compound & space group & method & G_VRH [GPa] & Young's modulus (Voigt–Reuss–Hill average) [GPa] & elastic constant C11 [GPa] & elastic constant C12 [GPa] & elastic constant C13 [GPa] & elastic constant C33 [GPa] \\
\hline
CoNiCu2 & I-4m2 & EAM (force field) & 68.02 & 176.6 & 194.3 & 119.8 & 121.7 & 196.2 \\